- InGaZnO4 (amorphous, quench rate = 270 K/ps), O atom (bonded to 1 Ga and 2 Zn; 2.51 Å from the defect) at an O vacancy (charge +2; the missing O was bonded to 1 In, 1 Ga and 1 Zn; nearest metals In at 1.9 Å, Zn at 2.0 Å, Ga at 2.5 Å, Ga at 3.1 Å and Ga at 3.3 Å): r2SCAN (remark: not checked against measurements; a learned potential made the glass; without the cell's charged background, about 0.2 eV higher per unit of positive charge; with the core hole its sign may differ) O 1s XPS binding energy shift (initial-state approximation) referenced to the mean of all O sites in the defect-free film 0.01 eV, ΔEB(O 1s, initial state) with respect to the same site in the defect-free cell 0.42 eV